Simulation summary

With r²SCAN+rVV10, we obtain for adsorbed BF3 on hydroxylated bixbyite-type In2O3(111), 3.4 bridging OH/nm² (not dissociated, surface concentration 0.56E14 cm-2) a shortest bond from adsorbate F to surface In of 2.27 Å, a shortest bond from adsorbate B to surface O of 1.46 Å and a largest Δr(B–F) upon adsorption of 0.177 Å.